Compound & Space group & Theory & Net moment [μB per atom] \\
\hline
rhombohedral V$_2$Mo$_6$MnFe & No. 160 & r²SCAN & 0.2 \\
Sc3AsSe2 & R-3m & r²SCAN & 0.0 \\